First-principles data

MgHfO3 (No. 161) by DFT-PBEsol → density 7.349 g/cm³, mean distance to the nearest neighbour 2.032 Å, lattice constant a 5.263 Å, lattice constant c 14.18 Å, mean distance from the Hf site to its 6 nearest neighbours 2.093 Å
Sr2ScTaO6 (No. 123) by DFT-PBEsol → density 6.248 g/cm³, mean distance to the nearest neighbour 2.129 Å, lattice constant a 4.029 Å, lattice constant c 8.141 Å, mean distance from the Ta site to its 6 nearest neighbours 1.991 Å